Calculated properties

Q: What does r2SCAN+U give for MnNbO<sub>4</sub> (#12)?
A: The computed direct gap E<sub>g</sub>^dir is 1.10 eV.

Q: What does r2SCAN+rVV10 give for C<sub>11</sub>H<sub>11</sub>N<sub>5</sub>O<sub>7</sub> (#9)?
A: The average volume per atom is 9.4 Å³/atom.